wurtzite AlN (P63mc), Mo at the Al position (Mo(Al)), charge 0, spin 1/2, about Cs symmetry, nucleus: Al with 4 N at 1.87 to 1.91 Å, 2.84 Å from the atom with the most spin, mean of 2 alike | r2SCAN on HSE06 geometries (remark: the ground state is unsure) | e²qQ/h of ²⁷Al -3.44 MHz | spin density integrated over the atom's Voronoi cell 0.011 electrons
α-Al2O3, La at the Al position complexed with Ge at the Al position (La(Al)–Ge(Al)), charge 0, spin 1/2, about C1 symmetry, nucleus: Al with 6 O at 1.80 to 2.01 Å, 3.03 Å from the atom with the most spin | PBEsol on HSE06 geometries (remark: this charge is never the stable one) | e²qQ/h of ²⁷Al 5.55 MHz | spin density integrated over the atom's Voronoi cell 0.000 electrons